First-principles data

compound & space group & method & enthalpy of formation [eV/atom] \\
\hline
NbVSi & Pnma, no. 62 & DFT (r2SCAN) & -0.7 \\
C14H14Cl2CuN2O & P21, no. 4 & r2SCAN+rVV10 & -0.2 \\
Rh6Sn3B2Bi2 & P-62m, no. 189 & DFT (r2SCAN) & -0.4 \\
Sr2IrZn2 & C2/m & DFT (r2SCAN) & -0.3 \\
Mg5Al & P-62m, no. 189 & DFT (r2SCAN) & 0.0 \\
Mn4(C2O4)(PO4)2·2H2O & P21/c, no. 14 & r2SCAN+U+rVV10 & -1.9 \\
RbCu4F8 & C2/m, no. 12 & r2SCAN+U & -1.9 \\
Rb3Ag2CeBr9 & C2/m, no. 12 & r2SCAN+rVV10 & -1.5 \\
Ti2WGe6 & C222, no. 21 & DFT (r2SCAN) & -0.2 \\
DyMn6Ge6 & P6/mmm & DFT (r2SCAN) & -0.3 \\
PbMnCl4 & I41/amd, no. 141 & r2SCAN+U+rVV10 & -1.4 \\
Ni2RhSb & P4/mmm, no. 123 & DFT (r2SCAN) & -0.2 \\
NiGa4 & Im-3m, no. 229 & DFT (r2SCAN) & -0.1 \\
Ba5TiN4F2 & Amm2, no. 38 & DFT (r2SCAN) & -1.8 \\
SrCa7Mn6Cr2O23 & P1 & r2SCAN+U & -2.6 \\
CaMn2AsN & Cmcm, no. 63 & DFT (r2SCAN) & -0.9 \\